Relaxed structures from a DFT study of an adlayer of CH3O on Al-terminated Ni2Al3(10-11)

They can include metastable forms and reference structures, such as a clean host or a free molecule. Learned potentials proposed many of the starting structures, and made any amorphous part.

A slab (Al60C5H15Ni30O5), relaxed in rev-vdW-DF2 with the first 50 atoms held:
115
Lattice="11.7163 0 0 -5.5533 10.3166 0 0 0 25" pbc="T T F"
Al 5.361 1.13 6
Al 1.908 3.193 6
Al -1.546 5.256 6
Al 6.716 7.32 6
Al 3.262 9.383 6
Al 2.685 0.572 6.107
Al 8.154 1.882 6.054
Al -0.769 2.635 6.107
Al 4.7 3.946 6.054
Al 7.493 4.698 6.107
Al 1.246 6.009 6.054
Al 4.039 6.762 6.107
Al -2.208 8.072 6.054
Al 0.585 8.825 6.107
Al 6.055 10.136 6.054
Ni 9.837 0.777 7.418
Ni 6.383 2.841 7.418
Ni 2.929 4.904 7.418
Ni -0.524 6.967 7.418
Ni -3.978 9.031 7.418
Ni 7.162 0.221 7.528
Ni 3.708 2.284 7.528
Ni 0.254 4.348 7.528
Ni -3.2 6.411 7.528
Ni 5.063 8.474 7.528
Al 2.598 0.427 8.839
Al -0.856 2.49 8.839
Al 7.407 4.553 8.839
Al 3.953 6.617 8.839
Al 0.499 8.68 8.839
Al 5.391 1.179 8.892
Al 8.184 1.932 8.946
Al 1.937 3.243 8.892
Al 4.73 3.995 8.946
Al -1.517 5.306 8.892
Al 1.276 6.059 8.946
Al 6.746 7.369 8.892
Al -2.178 8.122 8.946
Al 3.292 9.433 8.892
Al 6.085 10.185 8.946
Ni 7.074 0.074 10.257
Ni 3.62 2.138 10.257
Ni 0.166 4.201 10.257
Ni -3.287 6.264 10.257
Ni 4.975 8.328 10.257
Ni 0.945 1.582 10.366
Ni 9.207 3.645 10.366
Ni 5.753 5.708 10.366
Ni 2.299 7.771 10.366
Ni -1.155 9.835 10.366
Al 4.673 3.877 11.602
Al 1.215 5.928 11.624
Al 2.582 0.415 11.704
Al 5.397 1.243 11.696
Al 8.098 1.792 11.667
Al 1.992 3.283 11.739
Al -1.463 5.333 11.745
Al 3.976 6.654 11.696
Al -2.267 7.958 11.701
Al 0.53 8.72 11.727
Al 5.99 10.048 11.724
Al -0.824 2.557 11.782
Al 7.445 4.627 11.762
Al 6.771 7.413 11.834
Al 3.321 9.483 11.763
Ni 9.081 3.491 13.14
Ni -1.245 9.653 13.112
Ni 0.831 1.437 13.178
Ni 6.425 2.91 13.157
Ni 3.028 5.011 13.183
Ni 5.666 5.517 13.2
Ni -0.445 7.019 13.177
Ni 2.201 7.622 13.209
Ni 9.857 0.883 13.27
Ni -3.903 9.102 13.453
Al 5.479 1.044 14.313
Al 4.508 3.587 14.323
Al 2.796 0.722 14.396
Al 1.862 3.247 14.408
Al -1.595 5.22 14.43
Al 1.157 5.785 14.371
Al 4.114 6.878 14.431
Al 3.148 9.452 14.444
Al 8.051 1.813 14.588
Al 6.774 7.24 14.584
Al -2.126 7.917 14.65
Al 0.497 8.748 14.619
Al 5.904 9.994 14.644
Al 7.421 4.479 14.741
Al -0.788 2.442 14.792
O -1.129 3.968 15.856
O 7.756 3.05 16.037
O 7.118 5.904 15.958
O -0.754 8.347 16.025
O -0.467 0.98 16.061
H 5.98 2.297 16.862
H -1.245 10.175 16.935
H -3.084 6.856 17.044
H 1.292 1.446 17.106
C -0.567 4.324 17.126
C 6.958 2.717 17.175
H 0.515 4.106 17.151
C 7.796 6.148 17.197
C -0.937 9.142 17.198
C 0.302 0.976 17.267
H -0.708 5.403 17.297
H 8.21 5.211 17.595
H -5.097 10.253 17.601
H 7.483 1.963 17.784
H 6.771 3.613 17.785
H -1.719 8.692 17.831
H 0.005 9.189 17.767
H -1.079 3.76 17.922
H 7.082 6.579 17.917
H -0.234 1.524 18.056

A slab (Al60C5H15Ni30O5), relaxed in rev-vdW-DF2 with the first 50 atoms held:
115
Lattice="11.7163 0 0 -5.5533 10.3166 0 0 0 25" pbc="T T F"
Al 5.361 1.13 6
Al 1.908 3.193 6
Al -1.546 5.256 6
Al 6.716 7.32 6
Al 3.262 9.383 6
Al 2.685 0.572 6.107
Al 8.154 1.882 6.054
Al -0.769 2.635 6.107
Al 4.7 3.946 6.054
Al 7.493 4.698 6.107
Al 1.246 6.009 6.054
Al 4.039 6.762 6.107
Al -2.208 8.072 6.054
Al 0.585 8.825 6.107
Al 6.055 10.136 6.054
Ni 9.837 0.777 7.418
Ni 6.383 2.841 7.418
Ni 2.929 4.904 7.418
Ni -0.524 6.967 7.418
Ni -3.978 9.031 7.418
Ni 7.162 0.221 7.528
Ni 3.708 2.284 7.528
Ni 0.254 4.348 7.528
Ni -3.2 6.411 7.528
Ni 5.063 8.474 7.528
Al 2.598 0.427 8.839
Al -0.856 2.49 8.839
Al 7.407 4.553 8.839
Al 3.953 6.617 8.839
Al 0.499 8.68 8.839
Al 5.391 1.179 8.892
Al 8.184 1.932 8.946
Al 1.937 3.243 8.892
Al 4.73 3.995 8.946
Al -1.517 5.306 8.892
Al 1.276 6.059 8.946
Al 6.746 7.369 8.892
Al -2.178 8.122 8.946
Al 3.292 9.433 8.892
Al 6.085 10.185 8.946
Ni 7.074 0.074 10.257
Ni 3.62 2.138 10.257
Ni 0.166 4.201 10.257
Ni -3.287 6.264 10.257
Ni 4.975 8.328 10.257
Ni 0.945 1.582 10.366
Ni 9.207 3.645 10.366
Ni 5.753 5.708 10.366
Ni 2.299 7.771 10.366
Ni -1.155 9.835 10.366
Al 4.666 3.891 11.61
Al 2.583 0.403 11.693
Al 5.407 1.258 11.698
Al 8.098 1.814 11.677
Al -0.836 2.535 11.739
Al 1.994 3.276 11.705
Al -1.467 5.356 11.733
Al 1.209 5.91 11.66
Al 3.993 6.675 11.75
Al -2.262 7.963 11.708
Al 0.524 8.718 11.706
Al 3.31 9.502 11.731
Al 5.986 10.023 11.718
Al 7.45 4.641 11.796
Al 6.778 7.395 11.859
Ni 0.84 1.411 13.117
Ni 2.968 4.987 13.147
Ni 2.204 7.636 13.14
Ni -1.232 9.689 13.091
Ni 9.859 0.875 13.221
Ni 6.433 2.936 13.183
Ni 9.127 3.501 13.22
Ni -0.406 7.037 13.204
Ni 5.622 5.513 13.265
Ni -3.904 9.084 13.494
Al 5.457 1.09 14.331
Al 1.758 3.288 14.334
Al 4.454 3.589 14.321
Al 2.786 0.758 14.378
Al -1.383 5.206 14.385
Al 3.254 9.402 14.392
Al 8.05 1.772 14.597
Al -0.769 2.498 14.638
Al 1.288 5.912 14.607
Al 3.931 6.717 14.631
Al 6.617 7.294 14.602
Al -2.068 7.992 14.645
Al 0.55 8.835 14.57
Al 5.932 10.088 14.675
Al 7.465 4.493 14.75
O 7.262 5.98 15.884
O -0.509 1.148 16.023
O 7.823 3.071 16.038
O 2.586 6.266 15.99
O -0.696 8.403 16.006
H 6.023 2.496 16.95
H -1.231 10.209 16.934
H 1.29 1.559 17.024
C 7.914 6.228 17.139
H -3.351 7.235 17.133
H 2.257 8.033 17.07
C 0.23 1.317 17.236
C 7.059 2.787 17.214
C 2.391 6.945 17.232
C -0.865 9.193 17.184
H 8.711 5.488 17.31
H 1.497 6.545 17.735
H 0.097 9.288 17.712
H 0.185 0.386 17.823
H 7.527 1.956 17.765
H -0.208 2.139 17.824
H 7.023 3.675 17.863
H 3.272 6.794 17.876
H -1.595 8.708 17.853
H 7.171 6.176 17.951

A slab (Al60C5H15Ni30O5), relaxed in rev-vdW-DF2 with the first 50 atoms held:
115
Lattice="11.7163 0 0 -5.5533 10.3166 0 0 0 25" pbc="T T F"
Al 5.361 1.13 6
Al 1.908 3.193 6
Al -1.546 5.256 6
Al 6.716 7.32 6
Al 3.262 9.383 6
Al 2.685 0.572 6.107
Al 8.154 1.882 6.054
Al -0.769 2.635 6.107
Al 4.7 3.946 6.054
Al 7.493 4.698 6.107
Al 1.246 6.009 6.054
Al 4.039 6.762 6.107
Al -2.208 8.072 6.054
Al 0.585 8.825 6.107
Al 6.055 10.136 6.054
Ni 9.837 0.777 7.418
Ni 6.383 2.841 7.418
Ni 2.929 4.904 7.418
Ni -0.524 6.967 7.418
Ni -3.978 9.031 7.418
Ni 7.162 0.221 7.528
Ni 3.708 2.284 7.528
Ni 0.254 4.348 7.528
Ni -3.2 6.411 7.528
Ni 5.063 8.474 7.528
Al 2.598 0.427 8.839
Al -0.856 2.49 8.839
Al 7.407 4.553 8.839
Al 3.953 6.617 8.839
Al 0.499 8.68 8.839
Al 5.391 1.179 8.892
Al 8.184 1.932 8.946
Al 1.937 3.243 8.892
Al 4.73 3.995 8.946
Al -1.517 5.306 8.892
Al 1.276 6.059 8.946
Al 6.746 7.369 8.892
Al -2.178 8.122 8.946
Al 3.292 9.433 8.892
Al 6.085 10.185 8.946
Ni 7.074 0.074 10.257
Ni 3.62 2.138 10.257
Ni 0.166 4.201 10.257
Ni -3.287 6.264 10.257
Ni 4.975 8.328 10.257
Ni 0.945 1.582 10.366
Ni 9.207 3.645 10.366
Ni 5.753 5.708 10.366
Ni 2.299 7.771 10.366
Ni -1.155 9.835 10.366
Al 4.639 3.876 11.626
Al 1.212 5.93 11.612
Al 2.595 0.418 11.688
Al 5.395 1.266 11.694
Al 8.099 1.791 11.693
Al -0.849 2.511 11.73
Al -1.455 5.36 11.701
Al 3.957 6.615 11.692
Al -2.266 7.978 11.67
Al 5.993 10.041 11.669
Al 1.947 3.269 11.804
Al 7.457 4.635 11.771
Al 6.761 7.406 11.806
Al 0.564 8.775 11.75
Al 3.32 9.464 11.814
Ni -0.451 7.111 13.113
Ni -1.234 9.667 13.117
Ni 0.833 1.397 13.152
Ni 6.431 2.949 13.168
Ni 9.094 3.49 13.193
Ni 5.664 5.505 13.197
Ni 2.186 7.597 13.177
Ni 2.962 4.966 13.271
Ni 9.854 0.854 13.377
Ni -3.9 9.074 13.361
Al 5.527 1.034 14.297
Al -1.63 5.347 14.322
Al 1.008 5.734 14.316
Al 2.785 0.679 14.376
Al 4.507 3.587 14.357
Al 4.115 6.862 14.377
Al 5.868 9.791 14.436
Al -0.758 2.668 14.49
Al 6.822 7.177 14.539
Al 8.04 1.819 14.623
Al 1.86 3.146 14.58
Al -2.174 7.933 14.591
Al 3.111 9.396 14.557
Al 7.431 4.477 14.792
Al 0.455 8.683 14.757
O 0.454 2.824 15.931
O 7.092 5.917 15.992
O -0.945 8.34 16.044
O 1.862 9.058 16.025
O 7.795 3.072 16.085
H 2.593 7.208 16.722
H -1.712 10.137 16.812
H 6.033 2.254 16.877
H -2.823 6.432 16.938
H 0.125 4.605 16.987
C 2.173 8.16 17.102
C 6.981 2.723 17.21
C 0.257 3.52 17.168
C 7.834 6.223 17.183
C -1.248 9.188 17.152
H -0.641 3.129 17.669
H 7.387 7.107 17.663
H 1.261 7.934 17.675
H -0.328 9.44 17.701
H 7.523 2.006 17.847
H 1.136 3.361 17.811
H 6.736 3.621 17.797
H 2.918 8.63 17.762
H -1.95 8.675 17.83
H 7.797 5.373 17.877

A slab (Al60C5H15Ni30O5), relaxed in rev-vdW-DF2 with the first 50 atoms held:
115
Lattice="11.7163 0 0 -5.5533 10.3166 0 0 0 25" pbc="T T F"
Al 5.361 1.13 6
Al 1.908 3.193 6
Al -1.546 5.256 6
Al 6.716 7.32 6
Al 3.262 9.383 6
Al 2.685 0.572 6.107
Al 8.154 1.882 6.054
Al -0.769 2.635 6.107
Al 4.7 3.946 6.054
Al 7.493 4.698 6.107
Al 1.246 6.009 6.054
Al 4.039 6.762 6.107
Al -2.208 8.072 6.054
Al 0.585 8.825 6.107
Al 6.055 10.136 6.054
Ni 9.837 0.777 7.418
Ni 6.383 2.841 7.418
Ni 2.929 4.904 7.418
Ni -0.524 6.967 7.418
Ni -3.978 9.031 7.418
Ni 7.162 0.221 7.528
Ni 3.708 2.284 7.528
Ni 0.254 4.348 7.528
Ni -3.2 6.411 7.528
Ni 5.063 8.474 7.528
Al 2.598 0.427 8.839
Al -0.856 2.49 8.839
Al 7.407 4.553 8.839
Al 3.953 6.617 8.839
Al 0.499 8.68 8.839
Al 5.391 1.179 8.892
Al 8.184 1.932 8.946
Al 1.937 3.243 8.892
Al 4.73 3.995 8.946
Al -1.517 5.306 8.892
Al 1.276 6.059 8.946
Al 6.746 7.369 8.892
Al -2.178 8.122 8.946
Al 3.292 9.433 8.892
Al 6.085 10.185 8.946
Ni 7.074 0.074 10.257
Ni 3.62 2.138 10.257
Ni 0.166 4.201 10.257
Ni -3.287 6.264 10.257
Ni 4.975 8.328 10.257
Ni 0.945 1.582 10.366
Ni 9.207 3.645 10.366
Ni 5.753 5.708 10.366
Ni 2.299 7.771 10.366
Ni -1.155 9.835 10.366
Al 4.673 3.877 11.602
Al 1.214 5.928 11.624
Al 2.582 0.415 11.704
Al 5.397 1.243 11.696
Al 8.098 1.792 11.667
Al 1.992 3.284 11.739
Al -1.463 5.333 11.746
Al 3.977 6.655 11.696
Al -2.267 7.958 11.701
Al 0.53 8.72 11.728
Al 5.99 10.048 11.723
Al -0.824 2.558 11.782
Al 7.445 4.627 11.762
Al 6.771 7.413 11.834
Al 3.321 9.483 11.764
Ni 9.081 3.491 13.14
Ni -1.245 9.653 13.111
Ni 0.831 1.437 13.177
Ni 6.425 2.91 13.157
Ni 3.028 5.012 13.182
Ni 5.666 5.517 13.199
Ni -0.445 7.019 13.177
Ni 2.201 7.623 13.209
Ni 9.857 0.884 13.271
Ni -3.903 9.102 13.453
Al 5.479 1.044 14.312
Al 4.508 3.587 14.322
Al 2.796 0.723 14.395
Al 1.862 3.247 14.407
Al -1.594 5.22 14.431
Al 1.158 5.785 14.371
Al 4.113 6.877 14.431
Al 3.148 9.453 14.444
Al 8.051 1.814 14.59
Al 6.772 7.242 14.584
Al 0.497 8.748 14.62
Al 5.905 9.995 14.644
Al 7.42 4.481 14.74
Al -2.126 7.917 14.65
Al -0.787 2.442 14.792
O -1.13 3.968 15.857
O 7.752 3.054 16.037
O 7.116 5.906 15.957
O -0.754 8.348 16.025
O -0.463 0.98 16.06
H 5.97 2.31 16.858
H -1.235 10.178 16.935
H -3.098 6.871 17.048
H 1.294 1.462 17.101
H 0.522 4.124 17.142
C -0.564 4.326 17.125
C 6.95 2.724 17.173
C 7.794 6.148 17.196
C -0.936 9.143 17.198
C 0.312 0.977 17.263
H -0.72 5.402 17.301
H 8.226 5.214 17.583
H -5.071 10.254 17.588
H 7.469 1.968 17.783
H 6.764 3.622 17.782
H -1.726 8.699 17.827
H 0.003 9.182 17.772
H -1.063 3.751 17.922
H 7.076 6.56 17.924
H -0.228 1.511 18.059

A slab (Al60C7H21Ni30O7), relaxed in rev-vdW-DF2 with the first 50 atoms held:
125
Lattice="11.7163 0 0 -5.5533 10.3166 0 0 0 25" pbc="T T F"
Al 5.361 1.13 6
Al 1.908 3.193 6
Al -1.546 5.256 6
Al 6.716 7.32 6
Al 3.262 9.383 6
Al 2.685 0.572 6.107
Al 8.154 1.882 6.054
Al -0.769 2.635 6.107
Al 4.7 3.946 6.054
Al 7.493 4.698 6.107
Al 1.246 6.009 6.054
Al 4.039 6.762 6.107
Al -2.208 8.072 6.054
Al 0.585 8.825 6.107
Al 6.055 10.136 6.054
Ni 9.837 0.777 7.418
Ni 6.383 2.841 7.418
Ni 2.929 4.904 7.418
Ni -0.524 6.967 7.418
Ni -3.978 9.031 7.418
Ni 7.162 0.221 7.528
Ni 3.708 2.284 7.528
Ni 0.254 4.348 7.528
Ni -3.2 6.411 7.528
Ni 5.063 8.474 7.528
Al 2.598 0.427 8.839
Al -0.856 2.49 8.839
Al 7.407 4.553 8.839
Al 3.953 6.617 8.839
Al 0.499 8.68 8.839
Al 5.391 1.179 8.892
Al 8.184 1.932 8.946
Al 1.937 3.243 8.892
Al 4.73 3.995 8.946
Al -1.517 5.306 8.892
Al 1.276 6.059 8.946
Al 6.746 7.369 8.892
Al -2.178 8.122 8.946
Al 3.292 9.433 8.892
Al 6.085 10.185 8.946
Ni 7.074 0.074 10.257
Ni 3.62 2.138 10.257
Ni 0.166 4.201 10.257
Ni -3.287 6.264 10.257
Ni 4.975 8.328 10.257
Ni 0.945 1.582 10.366
Ni 9.207 3.645 10.366
Ni 5.753 5.708 10.366
Ni 2.299 7.771 10.366
Ni -1.155 9.835 10.366
Al 2.583 0.414 11.701
Al 5.418 1.226 11.721
Al 8.09 1.818 11.668
Al 1.999 3.291 11.695
Al 4.659 3.855 11.655
Al -1.47 5.369 11.741
Al 1.203 5.907 11.688
Al 3.997 6.665 11.713
Al -2.268 7.968 11.735
Al 0.492 8.67 11.682
Al 3.311 9.521 11.714
Al 5.994 10.045 11.715
Al -0.82 2.564 11.762
Al 7.445 4.632 11.777
Al 6.778 7.415 11.812
Ni 0.827 1.45 13.147
Ni 9.122 3.508 13.14
Ni 3.017 5.007 13.147
Ni 2.247 7.646 13.081
Ni -1.239 9.686 13.14
Ni 9.888 0.897 13.245
Ni 6.397 2.933 13.185
Ni 5.645 5.527 13.177
Ni -0.431 7.036 13.379
Ni -3.893 9.099 13.426
Al 1.823 3.312 14.304
Al 2.749 0.768 14.396
Al 5.352 1.158 14.381
Al -1.359 5.125 14.394
Al 0.711 8.966 14.384
Al 3.358 9.379 14.359
Al 8.022 1.727 14.529
Al 6.665 7.277 14.502
Al 4.568 3.797 14.591
Al 1.373 5.979 14.625
Al 3.999 6.73 14.611
Al 7.473 4.41 14.729
Al -2.109 8.088 14.742
Al 5.992 10.052 14.658
Al -0.798 2.432 14.798
O 7.547 6.014 15.691
O -1.109 3.976 15.894
O 7.865 2.987 15.983
O 2.667 6.367 15.983
O -0.455 1.016 16.076
O 4.869 4.22 16.298
O -1.875 8.06 16.485
H 2.316 8.147 17.033
H -2.463 10.011 16.994
H 6.397 2.039 17.137
C -0.527 4.365 17.148
C 7.485 6.136 17.129
H 1.246 1.563 17.178
H 0.558 4.156 17.157
C 2.529 7.075 17.215
C 0.275 1.05 17.308
C 7.347 2.591 17.258
H 3.055 4.101 17.319
H -0.686 5.446 17.3
C 4.117 3.791 17.405
H 7.582 7.196 17.398
C -2.033 9.082 17.431
H 4.131 2.687 17.517
H 6.521 5.736 17.481
H 8.322 5.582 17.578
H 0.463 0.02 17.651
H 8.08 1.93 17.751
H 1.7 6.644 17.8
H 3.463 6.991 17.792
H 7.163 3.471 17.887
H -1.057 9.359 17.876
H -1.017 3.809 17.962
H -0.313 1.576 18.075
H 4.524 4.233 18.335
H -2.702 8.764 18.256

A slab (Al60C7H21Ni30O7), relaxed in rev-vdW-DF2 with the first 50 atoms held:
125
Lattice="11.7163 0 0 -5.5533 10.3166 0 0 0 25" pbc="T T F"
Al 5.361 1.13 6
Al 1.908 3.193 6
Al -1.546 5.256 6
Al 6.716 7.32 6
Al 3.262 9.383 6
Al 2.685 0.572 6.107
Al 8.154 1.882 6.054
Al -0.769 2.635 6.107
Al 4.7 3.946 6.054
Al 7.493 4.698 6.107
Al 1.246 6.009 6.054
Al 4.039 6.762 6.107
Al -2.208 8.072 6.054
Al 0.585 8.825 6.107
Al 6.055 10.136 6.054
Ni 9.837 0.777 7.418
Ni 6.383 2.841 7.418
Ni 2.929 4.904 7.418
Ni -0.524 6.967 7.418
Ni -3.978 9.031 7.418
Ni 7.162 0.221 7.528
Ni 3.708 2.284 7.528
Ni 0.254 4.348 7.528
Ni -3.2 6.411 7.528
Ni 5.063 8.474 7.528
Al 2.598 0.427 8.839
Al -0.856 2.49 8.839
Al 7.407 4.553 8.839
Al 3.953 6.617 8.839
Al 0.499 8.68 8.839
Al 5.391 1.179 8.892
Al 8.184 1.932 8.946
Al 1.937 3.243 8.892
Al 4.73 3.995 8.946
Al -1.517 5.306 8.892
Al 1.276 6.059 8.946
Al 6.746 7.369 8.892
Al -2.178 8.122 8.946
Al 3.292 9.433 8.892
Al 6.085 10.185 8.946
Ni 7.074 0.074 10.257
Ni 3.62 2.138 10.257
Ni 0.166 4.201 10.257
Ni -3.287 6.264 10.257
Ni 4.975 8.328 10.257
Ni 0.945 1.582 10.366
Ni 9.207 3.645 10.366
Ni 5.753 5.708 10.366
Ni 2.299 7.771 10.366
Ni -1.155 9.835 10.366
Al 2.581 0.413 11.692
Al 5.421 1.227 11.719
Al 8.092 1.818 11.668
Al 2 3.292 11.693
Al 4.66 3.855 11.656
Al 1.198 5.907 11.697
Al 3.995 6.662 11.71
Al -2.271 7.967 11.735
Al 0.493 8.668 11.685
Al 3.31 9.52 11.715
Al 5.993 10.046 11.709
Al -0.818 2.565 11.765
Al 7.446 4.631 11.776
Al -1.474 5.37 11.756
Al 6.775 7.415 11.804
Ni 0.83 1.445 13.147
Ni 9.124 3.508 13.142
Ni 3.017 5.008 13.149
Ni 2.246 7.644 13.083
Ni -1.237 9.691 13.125
Ni 9.888 0.895 13.247
Ni 6.399 2.933 13.184
Ni 5.649 5.528 13.175
Ni -0.436 7.043 13.425
Ni -3.904 9.1 13.387
Al 1.824 3.312 14.301
Al 2.748 0.755 14.391
Al 5.344 1.163 14.381
Al -1.332 5.097 14.414
Al 0.716 8.978 14.379
Al 3.351 9.382 14.36
Al 8.021 1.726 14.528
Al 6.683 7.27 14.495
Al 4.573 3.804 14.591
Al 1.386 5.985 14.646
Al 4.015 6.74 14.596
Al 5.985 10.018 14.64
Al 7.477 4.406 14.73
Al -2.151 8.14 14.736
Al -0.785 2.386 14.808
O 7.557 6.007 15.692
O -1.098 3.914 15.905
O 7.859 2.981 15.985
O 2.709 6.371 15.982
O -0.407 0.961 16.08
O 4.874 4.212 16.3
O -2.217 8.35 16.479
H 1.365 1.535 17.054
H 6.394 2.006 17.118
C 7.505 6.116 17.134
H -0.318 7.701 17.077
H 2.389 8.108 17.11
C 0.437 0.962 17.241
H 0.57 4.07 17.169
C -0.524 4.23 17.181
C 2.635 7.036 17.241
C 7.33 2.578 17.253
H 3.058 4.087 17.317
C 4.119 3.778 17.404
H -0.724 5.286 17.419
H 7.716 7.158 17.41
C -1.201 8.27 17.439
H 4.132 2.673 17.509
H 6.508 5.801 17.482
H -4.838 10.244 17.495
H 8.278 5.467 17.572
H -0.844 9.279 17.728
H 8.068 1.933 17.759
H 3.607 6.955 17.754
H 7.115 3.455 17.876
H 1.859 6.564 17.866
H -0.983 3.594 17.953
H -0.1 1.408 18.092
H 4.524 4.215 18.336
H -1.571 7.768 18.355

A slab (Al60C7H21Ni30O7), relaxed in rev-vdW-DF2 with the first 50 atoms held:
125
Lattice="11.7163 0 0 -5.5533 10.3166 0 0 0 25" pbc="T T F"
Al 5.361 1.13 6
Al 1.908 3.193 6
Al -1.546 5.256 6
Al 6.716 7.32 6
Al 3.262 9.383 6
Al 2.685 0.572 6.107
Al 8.154 1.882 6.054
Al -0.769 2.635 6.107
Al 4.7 3.946 6.054
Al 7.493 4.698 6.107
Al 1.246 6.009 6.054
Al 4.039 6.762 6.107
Al -2.208 8.072 6.054
Al 0.585 8.825 6.107
Al 6.055 10.136 6.054
Ni 9.837 0.777 7.418
Ni 6.383 2.841 7.418
Ni 2.929 4.904 7.418
Ni -0.524 6.967 7.418
Ni -3.978 9.031 7.418
Ni 7.162 0.221 7.528
Ni 3.708 2.284 7.528
Ni 0.254 4.348 7.528
Ni -3.2 6.411 7.528
Ni 5.063 8.474 7.528
Al 2.598 0.427 8.839
Al -0.856 2.49 8.839
Al 7.407 4.553 8.839
Al 3.953 6.617 8.839
Al 0.499 8.68 8.839
Al 5.391 1.179 8.892
Al 8.184 1.932 8.946
Al 1.937 3.243 8.892
Al 4.73 3.995 8.946
Al -1.517 5.306 8.892
Al 1.276 6.059 8.946
Al 6.746 7.369 8.892
Al -2.178 8.122 8.946
Al 3.292 9.433 8.892
Al 6.085 10.185 8.946
Ni 7.074 0.074 10.257
Ni 3.62 2.138 10.257
Ni 0.166 4.201 10.257
Ni -3.287 6.264 10.257
Ni 4.975 8.328 10.257
Ni 0.945 1.582 10.366
Ni 9.207 3.645 10.366
Ni 5.753 5.708 10.366
Ni 2.299 7.771 10.366
Ni -1.155 9.835 10.366
Al 2.578 0.417 11.705
Al 5.42 1.252 11.688
Al 8.092 1.817 11.672
Al 1.998 3.29 11.695
Al 4.661 3.867 11.652
Al -1.467 5.357 11.736
Al 1.215 5.907 11.673
Al 3.993 6.677 11.729
Al -2.254 7.961 11.713
Al 0.517 8.701 11.713
Al 3.316 9.509 11.729
Al 5.989 10.046 11.718
Al -0.82 2.563 11.772
Al 7.445 4.638 11.775
Al 6.785 7.41 11.833
Ni 9.115 3.513 13.143
Ni 3.03 4.997 13.142
Ni 2.218 7.649 13.119
Ni -1.229 9.7 13.073
Ni 0.824 1.433 13.157
Ni 6.402 2.949 13.177
Ni 5.649 5.537 13.19
Ni 9.865 0.894 13.254
Ni -0.409 7.003 13.274
Ni -3.886 9.093 13.478
Al 5.392 1.146 14.315
Al 1.842 3.286 14.303
Al 2.776 0.753 14.401
Al -1.386 5.147 14.396
Al 3.226 9.421 14.38
Al 8.027 1.77 14.549
Al 6.671 7.273 14.543
Al 4.572 3.788 14.594
Al 1.374 5.928 14.6
Al 3.989 6.757 14.608
Al 0.55 8.867 14.572
Al 5.928 10.02 14.649
Al 7.46 4.429 14.738
Al -2.052 8.054 14.654
Al -0.788 2.424 14.791
O 7.457 5.991 15.761
O -1.093 3.959 15.888
O 7.856 3.014 16.003
O 2.657 6.351 15.976
O -0.713 8.434 16.029
O -0.452 0.99 16.075
O 4.853 4.19 16.308
H -1.233 10.25 16.952
H 1.331 1.471 17.074
H 6.39 2.026 17.121
H 0.598 4.072 17.126
C -0.482 4.307 17.136
H 2.375 8.125 17.054
C 7.667 6.157 17.169
C 2.517 7.037 17.216
C -0.886 9.229 17.206
C 0.349 0.995 17.261
C 7.309 2.622 17.265
H 3.029 4.079 17.309
H -0.602 5.389 17.312
C 4.089 3.765 17.404
H -3.716 7.19 17.367
H 4.094 2.66 17.516
H 8.441 5.457 17.517
H -5.034 10.274 17.592
H 6.724 5.968 17.707
H 0.072 9.309 17.745
H 8.053 2.007 17.801
H 1.646 6.644 17.766
H 3.425 6.889 17.823
H 7.057 3.506 17.865
H -1.632 8.755 17.866
H -0.974 3.753 17.951
H -0.172 1.54 18.063
H 4.488 4.202 18.34
